{"compound": "As₂HgSn", "space_group": "Cm, No. 8", "method": "SCAN+rVV10", "remark": "doubtful: it includes the strain energy of another functional's geometry", "relative energy E_rel (reference: I4̄2d ordering) [meV atom⁻¹]": 36.69}
{"compound": "GaLiS₂", "space_group": "Amm2, No. 38", "method": "PBE0", "remark": "doubtful: it includes the strain energy of another functional's geometry", "relative energy E_rel (reference: I4̄2d ordering) [meV atom⁻¹]": 142.6}
{"compound": "Al2PSb", "space_group": "P1", "method": "DFT (PBEsol)", "relative energy E_rel (reference: I4̄2d ordering) [meV atom⁻¹]": 26.57}
{"compound": "Al₂AsP", "space_group": "P4̄m2, No. 115", "method": "DFT (PBEsol)", "relative energy E_rel (reference: I4̄2d ordering) [meV atom⁻¹]": 3.817}
{"compound": "Ga₂SeSi", "space_group": "Pmm2, No. 25", "method": "MACE-MPA-0 (machine-learned potential)", "relative energy E_rel (reference: I4̄2d ordering) [meV atom⁻¹]": -2.708}
{"compound": "AgGaSe₂", "space_group": "Cm, No. 8", "method": "PET-OMat-S (machine-learned potential)", "relative energy E_rel (reference: I4̄2d ordering) [meV atom⁻¹]": 113.8}
{"compound": "AgAlS2", "space_group": "Aem2", "method": "r2SCANh", "remark": "doubtful: it includes the strain energy of another functional's geometry", "relative energy E_rel (reference: I4̄2d ordering) [meV atom⁻¹]": 74.13}
{"compound": "BiGaHf₂Pt₂", "space_group": "Cm, No. 8", "method": "PET-OMat-S (machine-learned potential)", "relative energy E_rel (reference: I4̄2d ordering) [meV atom⁻¹]": -10.94}
{"compound": "AgAlTe2", "space_group": "Cm", "method": "OFR2", "remark": "doubtful: it includes the strain energy of another functional's geometry", "relative energy E_rel (reference: I4̄2d ordering) [meV atom⁻¹]": 115.8}
{"compound": "LiAlO2", "space_group": "I-42d", "system": "I-4 order", "method": "HSE06 hybrid DFT", "relative energy E_rel (reference: I4̄2d ordering) [meV atom⁻¹]": 0.000}
{"compound": "As₂SnZn", "space_group": "Ama2, No. 40", "method": "DFT (PBEsol)", "relative energy E_rel (reference: I4̄2d ordering) [meV atom⁻¹]": 16.63}
{"compound": "Hf₂P₂PdRu", "space_group": "Cm, No. 8", "method": "r2SCAN-L", "remark": "doubtful: it includes the strain energy of another functional's geometry", "relative energy E_rel (reference: I4̄2d ordering) [meV atom⁻¹]": 9.234}
{"compound": "CdP₂Sn", "space_group": "P4̄m2, No. 115", "method": "HSE06 hybrid DFT", "remark": "doubtful: it includes the strain energy of another functional's geometry", "relative energy E_rel (reference: I4̄2d ordering) [meV atom⁻¹]": 25.32}
{"compound": "GaPd₂SbTi₂", "space_group": "Pmn2₁, No. 31", "method": "HSE06 hybrid DFT", "relative energy E_rel (reference: I4̄2d ordering) [meV atom⁻¹]": 4.177}
{"compound": "Mg₂STe", "space_group": "P1, No. 1", "method": "HSE06 hybrid DFT", "relative energy E_rel (reference: I4̄2d ordering) [meV atom⁻¹]": 18.77}
{"compound": "GeIn₂S", "space_group": "Pmm2, No. 25", "method": "DFT (PBEsol)", "relative energy E_rel (reference: I4̄2d ordering) [meV atom⁻¹]": 24.10}
{"compound": "CdZnTe2", "space_group": "Pmn21", "method": "DFT (PBEsol)", "relative energy E_rel (reference: I4̄2d ordering) [meV atom⁻¹]": 4.356}
{"compound": "AlBi₂In", "space_group": "Pmn2₁, No. 31", "method": "RPA@r2SCAN", "remark": "doubtful: it includes the strain energy of another functional's geometry", "relative energy E_rel (reference: I4̄2d ordering) [meV atom⁻¹]": -2.259}
{"compound": "AgInTe2", "space_group": "Amm2", "method": "HSE06 hybrid DFT", "remark": "doubtful: it includes the strain energy of another functional's geometry", "relative energy E_rel (reference: I4̄2d ordering) [meV atom⁻¹]": 74.35}
{"compound": "AlAsCo₂Ta₂", "space_group": "Pmn2₁, No. 31", "method": "r2SCAN meta-GGA", "relative energy E_rel (reference: I4̄2d ordering) [meV atom⁻¹]": 12.31}
{"compound": "AlCuS₂", "space_group": "Cm, No. 8", "method": "HSE06 hybrid DFT", "remark": "doubtful: it includes the strain energy of another functional's geometry", "relative energy E_rel (reference: I4̄2d ordering) [meV atom⁻¹]": 129.9}
{"compound": "In₂SeSn", "space_group": "Amm2, No. 38", "method": "HSE06 hybrid DFT", "remark": "doubtful: it includes the strain energy of another functional's geometry", "relative energy E_rel (reference: I4̄2d ordering) [meV atom⁻¹]": 64.83}
{"compound": "In₂SSn", "space_group": "P1, No. 1", "method": "BEEF-vdW", "remark": "doubtful: it includes the strain energy of another functional's geometry", "relative energy E_rel (reference: I4̄2d ordering) [meV atom⁻¹]": 42.67}